First-principles data

Q: What does a mean-field microkinetic model on r²SCAN+rVV10//rev-vdW-DF2 (worse than guessing on published processes) give for thermal Rh ALD on Rh(111) with (ethylcyclopentadienyl)(1,5-cyclooctadiene)rhodium(I) as the precursor and O2 as the co-reactant (doses: 10 Pa for 2 s then 100 Pa for 10 s, with 5 s purges, cod: 1,5-cyclooctadiene) (remark: this model missed its lab check; depends on steps whose barriers are unknown; the model has no sink for the precursor's carbon, so any that stays limits growth; the slab's lower magnetic state isn't used)?
A: The T_low of the atomic layer deposition window, scanned from 50 to 400 °C is 225 °C.

Task: estimate the optB88-vdW//rev-vdW-DF2 result for Al–O bond scission of AlO* to Al* + O* over Mo(111) (remark: this method puts whole depositions too far uphill).
Answer: surface reaction energy ΔE, each adsorbate in its own cell 0.08 eV

Q: What does HSE06 give for wurtzite Al0.75Sc0.25N with Ge on 12.5% of the cation sites and compensating vacancies on 4.17% of the cation sites (stress-free, one quasi-random Al28Sc12Ge6N48 cell)?
A: The c-axis longitudinal acoustic velocity with piezoelectric stiffening is 8.70 km s⁻¹.

Q: What does harmonic transition-state theory on RPBE//rev-vdW-DF2 give for the reaction NH2* + O* → NH* + OH* on the Al/Co-terminated CoAl(110) surface?
A: The log10 of the reverse rate coefficient in s⁻¹ per surface site at 300 °C, for unit coverages of the reacting species is 6.9.